Calculated properties

[PBE] PY in Fm3̄m, (001) slab, 11.2 Å film: density of states within about 0.2 eV of the Fermi level = 0.083 states/eV per atom